DD-RSH-CAM gives a substitutional manganese impurity at the gallium site (Mn_Ga) in alpha-Ga₂O₃ [R3̄c, rhombohedral] (remark: this method missed its lab check) a lowest stable charge state q of -1 e.
r2SCAN with HSE06 band edges predicts that a cobalt interstitial (Coᵢ) in anosovite-type Ta₃N₅ (remark: a lower state may be missing) has a lowest stable charge state q of 0.00 e.
r2SCAN with HSE06 band edges predicts that a substitutional germanium impurity at the yttrium site (Ge_Y) in β-YF₃ (remark: the carriers may be the host's own; a charge may not be stable; this method missed its lab check) has a lowest stable charge state q of -3 e.
r2SCAN with HSE06 band edges predicts that a substitutional titanium impurity at the aluminum site (Ti_Al) in yttrium aluminum garnet (Y₃Al₅O₁₂) (site 16a, first coordination shell 6 × O, average site–O distance 1.92 Å) (remark: the carriers may be the host's own; a charge may not be stable; this method missed its lab check) has a lowest stable charge state q of -1 e.
DD-RSH-CAM predicts that Re on Si's site in zinc-blende GeSi [F-43m] has a lowest stable charge state q of -1 e.
DD-RSH-CAM predicts that a substitutional phosphorus impurity at the fluorine site (P_F) in CaF₂ [Fm3̄m, cubic] has a lowest stable charge state q of -2 e.
HSE06 hybrid DFT predicts that a substitutional platinum impurity at the germanium site (Pt_Ge) in ordered Ge₀.₂₅Si₀.₇₅ [P4̄m2, tetragonal] (ordered alloy) (remark: a charge may not be stable; this method missed its lab check) has a lowest stable charge state q of -1 e.
DD-RSH-CAM predicts that a substitutional aluminum impurity at the silicon site (Al_Si) in zircon (ZrSiO₄) (remark: a lower state may be missing; a further charge may be stable; this method missed its lab check) has a lowest stable charge state q of -1 e.
r2SCAN+rVV10 with HSE06 band edges predicts that Ru on W's site in 2H-WSe2 [P63/mmc] (remark: a lower state may be missing) has a lowest stable charge state q of -1 e.
HSE06 hybrid DFT predicts that a chromium interstitial (Crᵢ) in zinc-blende AlAs (remark: a lower state may be missing; a further charge may be stable; this method missed its lab check) has a lowest stable charge state q of 0.00 e.
HSE06 hybrid DFT gives an aluminum interstitial (Alᵢ) in cubic Y₂O₃ [Ia3̄, cubic] (remark: a lower state may be missing; the carriers may be the host's own; a charge may not be stable; this method missed its lab check) a lowest stable charge state q of -1 e.
r2SCAN with HSE06 band edges gives a substitutional bismuth impurity at the zinc site (Bi_Zn) in ordered inverse spinel Zn₂SnO₄ [P4₁22, tetragonal] (Wyckoff position 4c, coordinated by 4 O at an average distance of 1.99 Å) (remark: a further charge may be stable) a lowest stable charge state q of 0.00 e.
r2SCAN+rVV10 with HSE06 band edges predicts that a substitutional erbium impurity at the molybdenum site (Er_Mo) in molybdenite (MoS₂) [P6₃/mmc, hexagonal] (remark: a charge may not be stable; this method missed its lab check) has a lowest stable charge state q of -3 e.
r2SCAN with HSE06 band edges gives an iron interstitial (Feᵢ) in wurtzite AlN (remark: a lower state may be missing; a charge may not be stable) a lowest stable charge state q of -1 e.
HSE06 hybrid DFT gives a substitutional silicon impurity at the tin site (Si_Sn) in rutile SnO₂ [P4₂/mnm, tetragonal] a lowest stable charge state q of 0.00 e.
r2SCAN with HSE06 band edges gives Ir on Ga's site in ZnInGaO4 [R3m] a lowest stable charge state q of -1 e.
r2SCAN+rVV10 with HSE06 band edges gives a substitutional phosphorus impurity at the gallium site (P_Ga) in zinc-blende GaSb a lowest stable charge state q of 0.00 e.
HSE06 hybrid DFT predicts that interstitial Co in h-BN [P63/mmc] (remark: a lower state may be missing; this method missed its lab check) has a lowest stable charge state q of -1 e.
r2SCAN with HSE06 band edges gives P on Zn's site in zinc-blende ZnSe [F-43m] a lowest stable charge state q of -1 e.
DD-RSH-CAM gives substitutional cadmium (Cd_Si) in diamond cubic Si [Fd3̄m, cubic] (remark: a charge may not be stable) a lowest stable charge state q of -2 e.
r2SCAN with HSE06 band edges gives a substitutional silicon impurity at the lead site (Si_Pb) in tetragonal perovskite PbTiO₃ (remark: a lower state may be missing) a lowest stable charge state q of 0.00 e.
HSE06 hybrid DFT gives a tungsten interstitial (Wᵢ) in CuAu-I Ga₀.₅Al₀.₅As (ordered alloy) (remark: a lower state may be missing; this method missed its lab check) a lowest stable charge state q of 0.00 e.
DD-RSH-CAM predicts that a phosphorus interstitial (Pᵢ) in zinc-blende SiC (remark: a lower state may be missing; a charge may not be stable; this method missed its lab check) has a lowest stable charge state q of -1 e.
HSE06 hybrid DFT gives a substitutional lanthanum impurity at the indium site (La_In) in bixbyite In₂O₃ (Wyckoff position 24d, coordinated by 6 O at an average distance of 2.19 Å) a lowest stable charge state q of 0.00 e.
r2SCAN+rVV10 with HSE06 band edges predicts that a substitutional hydrogen impurity at the arsenic site (H_As) in zinc-blende InAs (remark: a charge may not be stable; a further charge may be stable; this method missed its lab check) has a lowest stable charge state q of 0.00 e.
r2SCAN with HSE06 band edges predicts that interstitial Co in wurtzite ZnO [P63mc] (remark: a lower state may be missing; a further charge may be stable) has a lowest stable charge state q of 0.00 e.
DD-RSH-CAM gives a substitutional hafnium impurity at the titanium site (Hf_Ti) in ordered PbZr₀.₅Ti₀.₅O₃ [R3m, rhombohedral] a lowest stable charge state q of 0.00 e.
HSE06 hybrid DFT predicts that a chromium interstitial (Crᵢ) in zinc-blende BP (remark: a lower state may be missing; this method missed its lab check) has a lowest stable charge state q of 0.00 e.
HSE06 hybrid DFT gives Cr on Si's site in alpha-Si3N4 [P31c] (on the 6c site with 4 N neighbours at a mean 1.74 Å) (remark: a lower state may be missing; this method missed its lab check) a lowest stable charge state q of -2 e.
DD-RSH-CAM predicts that a manganese interstitial (Mnᵢ) in monoclinic HfO₂ [P2₁/c, monoclinic] (remark: a lower state may be missing; this method missed its lab check) has a lowest stable charge state q of -1 e.
DD-RSH-CAM predicts that a substitutional chlorine impurity at the antimony site (Cl_Sb) in cubic AlSb (remark: a charge may not be stable) has a lowest stable charge state q of -2 e.
r2SCAN with HSE06 band edges predicts that Mg on Al's site in Al7BN8 [Cm] (an ordered alloy, on the 4b site with 4 N neighbours at a mean 1.90 Å) (remark: a lower state may be missing; a further charge may be stable; this method missed its lab check) has a lowest stable charge state q of -1 e.